We ran ωB97M-V//ωB97X-D3(BJ) on the gas-phase dissociative electron attachment e⁻ + tBuCOOH → CH3C(CH2)(CH3)C(O)OH + H⁻ (parent molecule: pivalic acid) (remark: not checked against measurements) and found that its thermochemical threshold energy at 0 K is 3.58 eV.

When the reaction W(C6H6)(CO)3(g) + e⁻ → W(CO)3⁺(g) + C6H6(g) + 2e⁻ is calculated with PBE0-D3(BJ)//ωB97X-D3(BJ) (remark: not checked against measurements), the thermochemical threshold energy at 0 K is 11.41 eV.

When dissociative electron attachment to gas-phase GaCl2(NH2) producing GaCl2⁻ and NH2 is calculated with PBE0-D3(BJ)//ωB97X-D3(BJ) (remark: not checked against measurements), the thermochemical threshold energy at 0 K is 0.57 eV.

When the electron-induced loss of a singly charged chlorine cation from gas-phase AlCl(OH)2 leaving neutral Al(OH)2 and 2 free electrons is calculated with PBE0-D3(BJ)//ωB97X-D3(BJ) (remark: not checked against measurements), the thermochemical threshold energy at 0 K is 17.93 eV.

When the gas-phase ion-pair formation e⁻ + RuCp(allyl) → RuCp⁺ + allyl⁻ + e⁻ is calculated with B2GP-PLYP-D3(BJ)//ωB97X-D3(BJ) (remark: not checked against measurements), the thermochemical threshold energy at 0 K is 9.23 eV.

We ran ωB97M-V//ωB97X-D3(BJ) on the gas-phase DEA reaction WO2Cl2 + e⁻ → WOCl2⁻ + O (remark: not checked against measurements) and found that its thermochemical threshold energy at 0 K is 4.83 eV.

We ran ωB97M-V//ωB97X-D3(BJ) on the gas-phase dissociative electron attachment e⁻ + InMe2F → InMe2⁻ + F (remark: not checked against measurements) and found that its thermochemical threshold energy at 0 K is 4.00 eV.

When the gas-phase DEA reaction CF2BrI + e⁻ → CF2Br⁻ + I is calculated with PBE0-D3(BJ)//ωB97X-D3(BJ) (remark: not checked against measurements), the thermochemical threshold energy at 0 K is -0.06 eV.

We ran B2GP-PLYP-D3(BJ)//ωB97X-D3(BJ) on the gas-phase dissociative electron attachment e⁻ + C2F5CH2OH → C2F5⁻ + CH2OH (parent molecule: 2,2,3,3,3-pentafluoro-1-propanol) (remark: not checked against measurements) and found that its thermochemical threshold energy at 0 K is 2.03 eV.

We ran B2GP-PLYP-D3(BJ)//ωB97X-D3(BJ) on the gas-phase dissociative ionization e⁻ + InCl(OMe) → In(OMe)⁺ + Cl + 2 e⁻ (remark: not checked against measurements) and found that its thermochemical threshold energy at 0 K is 10.25 eV.

We ran B2GP-PLYP-D3(BJ)//ωB97X-D3(BJ) on the gas-phase dissociative electron attachment e⁻ + CF2=CH → CF2 + CH⁻ (parent molecule: 2,2-difluorovinyl radical) (remark: not checked against measurements) and found that its thermochemical threshold energy at 0 K is 3.75 eV.

We ran PBE0-D3(BJ)//ωB97X-D3(BJ) on the gas-phase dissociative electron attachment e⁻ + SiH3(dmae) → SiH3 + dmae⁻ (dmae: 2-dimethylaminoethoxo) (remark: not checked against measurements) and found that its thermochemical threshold energy at 0 K is 2.82 eV.

We ran ωB97M-V//ωB97X-D3(BJ) on the gas-phase dissociative ionization e⁻ + CoCp(CO)(NH3) → CoCp(CO) + NH3⁺ + 2 e⁻ (remark: not checked against measurements; a ground state's spin is unsure) and found that its thermochemical threshold energy at 0 K is 10.65 eV.

When the SiHClBr⁺ + F + 2e⁻ channel in electron ionization of gaseous SiHFClBr is calculated with CCSD(T)//ωB97X-D3(BJ) (remark: not checked against measurements), the thermochemical threshold energy at 0 K is 14.31 eV.

We ran r²SCAN-D4//ωB97X-D3(BJ) on the gas-phase dissociative electron attachment e⁻ + Bi(NMe2)2 → Bi(NMe2)⁻ + NMe2 (remark: not checked against measurements) and found that its thermochemical threshold energy at 0 K is 0.26 eV.

We ran ωB97M-V//ωB97X-D3(BJ) on the reaction C2F5Cl(g) + e⁻ → CF2ClCF2⁻(g, weakly bound fragment complex) + F(g) (parent molecule: chloropentafluoroethane) (remark: not checked against measurements) and found that its thermochemical threshold energy at 0 K is 2.85 eV.

When the gas-phase dissociative electron attachment e⁻ + Si(OH)(OEt) → Si(OEt)⁻ + OH is calculated with r²SCAN-D4//ωB97X-D3(BJ) (remark: not checked against measurements), the thermochemical threshold energy at 0 K is 4.54 eV.

We ran PBE0-D3(BJ)//ωB97X-D3(BJ) on the gas-phase ion-pair formation e⁻ + Ir(Me-amd) → Ir⁻ + Me-amd⁺ (rearranged) + e⁻ (Me-amd: N,N'-dimethylacetamidinato) (remark: not checked against measurements) and found that its thermochemical threshold energy at 0 K is 9.71 eV.

When the gas-phase DEA reaction RhF6 + e⁻ → RhF5⁻ + F is calculated with ωB97M-V//ωB97X-D3(BJ) (remark: not checked against measurements; far from the other functionals), the thermochemical threshold energy at 0 K is -4.44 eV.

When electron-impact ion-pair formation from gas-phase SiOCl(OH) yielding SiOCl⁺ and OH⁻ is calculated with ωB97M-V//ωB97X-D3(BJ) (remark: not checked against measurements), the thermochemical threshold energy at 0 K is 12.81 eV.

We ran ωB97M-V//ωB97X-D3(BJ) on the Zn(NH2)⁺ + H + 2e⁻ channel in electron ionization of gaseous ZnH(NH2) (remark: not checked against measurements) and found that its thermochemical threshold energy at 0 K is 11.49 eV.

We ran r²SCAN-D4//ωB97X-D3(BJ) on the gas-phase dissociative ionization e⁻ + Al(CH2tBu)Cl2 → Al(CH2tBu)Cl⁺ + Cl + 2 e⁻ (remark: not checked against measurements) and found that its thermochemical threshold energy at 0 K is 11.44 eV.

We ran PBE0-D3(BJ)//ωB97X-D3(BJ) on the TiCl3 + rearranged OAc⁺ + 2e⁻ channel in the electron ionization of gas-phase TiCl3(OAc) (remark: not checked against measurements) and found that its thermochemical threshold energy at 0 K is 11.73 eV.

When the gas-phase dissociative ionization e⁻ + AlHPh → AlPh + H⁺ + 2 e⁻ is calculated with r²SCAN-D4//ωB97X-D3(BJ) (remark: not checked against measurements), the thermochemical threshold energy at 0 K is 15.82 eV.

We ran PBE0-D3(BJ)//ωB97X-D3(BJ) on the electron-induced loss of a singly charged iodine cation from gas-phase AlBrI2 leaving neutral AlBrI and 2 free electrons (remark: not checked against measurements) and found that its thermochemical threshold energy at 0 K is 13.67 eV.

When the gas-phase dissociative ionization e⁻ + ScCl2(NHMe) → ScCl2⁺ + NHMe + 2 e⁻ is calculated with r²SCAN-D4//ωB97X-D3(BJ) (remark: not checked against measurements), the thermochemical threshold energy at 0 K is 10.97 eV.

We ran CCSD(T)//ωB97X-D3(BJ) on the gas-phase dissociative electron attachment e⁻ + WO2Br → WO2⁻ + Br (remark: not checked against measurements; some of this molecule's thresholds have a large triples correction; includes a large, rough spin-orbit shift; spin-contaminated) and found that its thermochemical threshold energy at 0 K is 2.05 eV.

We ran B2GP-PLYP-D3(BJ)//ωB97X-D3(BJ) on the reaction SiFClBr(g) + e⁻ → SiFCl(g) + Br⁻(g) (remark: not checked against measurements) and found that its thermochemical threshold energy at 0 K is -1.17 eV.

When the gas-phase dissociative electron attachment e⁻ + OsMe4 → OsMe3 + CH3⁻ is calculated with PBE0-D3(BJ)//ωB97X-D3(BJ) (remark: not checked against measurements), the thermochemical threshold energy at 0 K is 3.02 eV.

We ran CCSD(T)//ωB97X-D3(BJ) on the gas-phase dissociative electron attachment e⁻ + InMeEt → InMe + C2H5⁻ (remark: not checked against measurements) and found that its thermochemical threshold energy at 0 K is 1.07 eV.

We ran CCSD(T)//ωB97X-D3(BJ) on the electron-induced loss of a singly charged chlorine cation from gas-phase BCl3(PH3) leaving neutral BCl2(PH3) and 2 free electrons (remark: not checked against measurements) and found that its thermochemical threshold energy at 0 K is 17.37 eV.

We ran PBE0-D3(BJ)//ωB97X-D3(BJ) on the gas-phase dissociative ionization e⁻ + Hf(NMe2)3(OiPr) → Hf(NMe2)3 + OiPr⁺ (rearranged) + 2 e⁻ (remark: not checked against measurements) and found that its thermochemical threshold energy at 0 K is 10.82 eV.